First-principles data

formula, case, theory, remark, isotropic Ga-69 hyperfine coupling of the atom with the most spin (charge state -1) [MHz]
an O vacancy near the interface of amorphous SiO2 on β-Ga2O3(-201), "3.0 Å into the β-Ga2O3 from interface 2, at a site bonded to 4 Ga", HSE06 hybrid DFT, one site in one model; this method missed its lab check, 4769.5